CsAuO2 in Cmcm
functional: HSE06
static dielectric constant κ: 7

sodium aluminum sulfate in P-4
functional: r2SCAN, of the electrons alone, at long wavelengths
refractive index n: 1.458
optical birefringence: 0.004